Computed values

one-shot HSE06 on r2SCAN+rVV10 orbitals and geometries gives an unsupported (010) nanosheet comprising 6 cationic layers of orthorhombic Pca21-ZrO2 (strontium substituted for zirconium in the second cation layer, 1 Sr and 1 oxygen vacancy per 54 Å² (2×1) cell, bare surfaces, polar axis along c) (remark: the same calculation in r2SCAN+rVV10 missed its lab check; includes a rearrangement of a face with the dopants in the middle) an E_seg relative to the middle of the film (negative means favorable) of 0.159 eV per Sr. r2SCAN+rVV10 gives a vacuum-separated Hf0.5Zr0.5O2 (101) slab containing 6 cation planes and constructed from the tetragonal structure (space group P42/nmc) (indexed on a 3.6 × 3.6 × 5.2 Å cell, Hf and Zr in alternate planes, with 2 H2O taken up on each face, doped with 1 Sr for Hf and 1 O vacancy per 45 Å² cell, dopants in the second cation layer at the face with the higher vacuum level before doping) (remark: this method missed its lab check; includes a lasting rearrangement of the host) an E_seg relative to the middle of the film (negative means favorable) of -0.520 eV per Sr.